{"formula": "a-Ga-Zn-O (cation ratio Ga:Zn = 1:1)", "case": "O atom (bonded to 1 Ga and 3 Zn; 3.00 Å from the defect) at interstitial H (charge +1; as a hydroxyl; nearest metals Ga at 2.4 Å, Zn at 2.4 Å, Ga at 2.7 Å, Ga at 2.7 Å and Zn at 2.9 Å)", "xc": "HSE06 on r²SCAN geometries", "remark": "such values missed their lab check; a learned potential made the glass; includes a lasting rearrangement of the glass", "quadrupole coupling C_Q of ¹⁷O [MHz]": 1.65}
{"formula": "diamond cubic silicon", "sg": "Fd-3m, #227", "case": "complex formed by aluminum at a substitutional site and carbon in an interstitial position, spin state with total moment 0 μB for defect charge +1 and 1 μB for defect charge 0, metastable form of the defect at charge +1", "xc": "HISS", "remark": "the same atoms are lower as another defect; one charge would lose its carrier to a band", "mass-weighted displacement ΔQ between the charge states (+1/0) [amu^½ Å]": 1.24, "largest displacement of an atom between the charge states (+1/0) [Å]": 0.14}
{"formula": "ferroelectric o-phase (Pca21) ZrO2 (001) layer between two grounded Ti-terminated TiN (111) contacts", "case": "8 cation planes thick, rock-salt TiN strained to fit the film, abrupt single-domain model, polarization counted from cubic fluorite, with 1/2 H added for each outermost cation at its top interface", "xc": "TASK on r²SCAN+rVV10 geometries", "remark": "not checked against measurements; a band edge is near the Fermi level in r2SCAN+rVV10, so carriers may spill into the film; electrons in the film probably pin an interface's barrier; such voltages were far off in lab checks, mostly with the wrong sign", "built-in voltage (top electron barrier minus bottom, at zero displacement field) [V]": 0.23}
{"formula": "AbbA BccB → AbbA CaaC sliding of GaSe-type Ga2SSe (Se-Ga-Ga-S from the bottom) on GaSe-type Ga2SSe (S-Ga-Ga-Se from the bottom)", "case": "stacking listed bottom to top, anions in uppercase", "xc": "LDA", "remark": "not checked against measurements", "energy of a shear domain wall (Frenkel-Kontorova model) [eV/nm]": 0.676, "energy of a tensile domain wall (Frenkel-Kontorova model) [eV/nm]": 1.095, "width of a tensile domain wall (Frenkel-Kontorova model) [nm]": 7.28}
{"formula": "a free-standing (101) film of 6 cation layers cut from tetragonal (P42/nmc) ZrO2", "case": "indexed on a 3.6 × 3.6 × 5.2 Å cell, with 2 H2O taken up on each face, doped with 1 Sr for Zr and 1 O vacancy per 45 Å² cell, dopants in the second cation layer", "xc": "one-shot HSE06 on r²SCAN+rVV10 orbitals and geometries", "remark": "the same calculation in r2SCAN+rVV10 missed its lab check; includes a lasting rearrangement of the host; includes a rearrangement of a face with the dopants in the middle", "segregation energy from the film's middle (negative if favorable) [eV per Sr]": -0.656}
{"formula": "o-hafnium oxide", "sg": "Pca21, #29", "case": "complex formed by a carbon substitutional on oxygen and a fluorine substitutional on oxygen, charge +2, spin 1/2, on the O site with 3 Hf at a mean 2.10 Å and the O site with 3 Hf at a mean 2.10 Å, about C1 symmetry, nucleus: Hf with 6 O at 2.09 to 2.30 Å and 1 C at 2.23 Å, 2.23 Å from the atom with the most spin", "xc": "HSE06", "remark": "the electron may be partly the host's own; the isotropic part lacks core polarization", "principal ¹⁷⁷Hf hyperfine value (smallest in size) [MHz]": 21.1, "principal ¹⁷⁷Hf hyperfine value (middle in size) [MHz]": 21.9, "principal ¹⁷⁷Hf hyperfine value (largest in size) [MHz]": 42.9}
{"formula": "a-Ga-Zn-O (cation ratio Ga:Zn = 2:1)", "case": "O atom (bonded to 1 Ga and 3 Zn; 2.68 Å from the defect) at an O vacancy holding two H (charge 0; as two H on metals; the missing O was bonded to 2 Ga and 2 Zn; nearest metals Zn at 1.7 Å, Ga at 2.0 Å, Ga at 2.2 Å, Zn at 2.4 Å and Zn at 3.5 Å)", "xc": "HSE06 on r²SCAN geometries", "remark": "such values missed their lab check; a learned potential made the glass", "quadrupole coupling C_Q of ¹⁷O [MHz]": 2.01}
{"formula": "Ga2O3 (amorphous)", "case": "O atom (bonded to 3 Ga; 3.08 Å from the defect) (the lower in coupling of 2 such) at interstitial H (charge -1; as a hydroxyl; nearest metals Ga at 2.4 Å, Ga at 2.6 Å, Ga at 2.6 Å, Ga at 2.7 Å and Ga at 2.8 Å)", "xc": "LAK on r²SCAN geometries", "remark": "such values missed their lab check; a learned potential made the glass; metals trap two of the electrons; includes a lasting rearrangement of the glass", "quadrupole coupling C_Q of ¹⁷O [MHz]": 3.79}
{"formula": "titanium silicon carbide", "sg": "P63/mmc, #194", "case": "iridium substitutional on carbon", "xc": "PBEsol on r²SCAN geometries", "remark": "not checked against measurements", "solution energy (against bulk Ir and diamond) [eV]": 5.39}
{"formula": "bare In0.5Ga0.5As (110) substrate", "case": "Cl atom (bonded to Mo, and to In of the surface) of intact adsorbed MoO2Cl2, adsorbed at an areal density of 0.69/nm²", "xc": "r²SCAN ΔSCF on r²SCAN+rVV10 geometries", "remark": "not checked against measurements; the alloy is an ordered stand-in", "core-level Cl 2p3/2 binding-energy shift (relative to Cl bonded to Mo in gaseous MoO2Cl2) [eV]": -2.88, "initial-state part of the Cl 2p3/2 shift (relative to Cl bonded to Mo in gaseous MoO2Cl2) [eV]": -0.77, "final-state (screening) part of the Cl 2p3/2 shift (relative to Cl bonded to Mo in gaseous MoO2Cl2) [eV]": -2.11}
{"formula": "180° DW parallel to (11-20) in R3c LiNbO3", "case": "Y wall, both axes perpendicular to the polar direction strained by -1%", "xc": "r2SCAN", "remark": "not checked against measurements", "wall energy [mJ/m²]": 180.2, "barrier for the whole wall to move one step [mJ/m²]": 43.1, "change in polarization across the wall [μC/cm²]": 170.5}
{"formula": "ligand-exchange channel of the gas-phase RhCl3 + SiH3N(CH3)2 reaction leading to Rh(N(CH3)2)Cl2 + SiH3Cl", "xc": "ωB97X-D3(BJ)", "Si-N distance (reacting bond in the second reactant) [Å]": 1.72, "Si-N Mayer bond order (reacting bond in the second reactant)": 1.11, "Hirshfeld charge on the Si in the second reactant [e]": 0.34}